Calculated properties

Q: What does rev-vdW-DF2 give for the reaction Hf(CH3O)* + H* → Hf* + CH3OH* on Si-terminated HfSi(210) (axes b < c < a) (remark: the saddle is only one stage's, and another may be higher; the barrier may be too low, as DFT didn't follow the whole path; DFT didn't follow the whole path)?
A: The r(Hf···O) of the scissile bond in the transition structure is 4.13 angstrom, the transition-state O–H distance for the bond being formed is 0.98 angstrom, the magnitude of the imaginary frequency at the transition state in the rigid-slab approximation is 36 cm^-1, the q_Bader(ads) at the TS is 0.39 e and the ZPVE correction to the forward barrier height is 0.09 eV.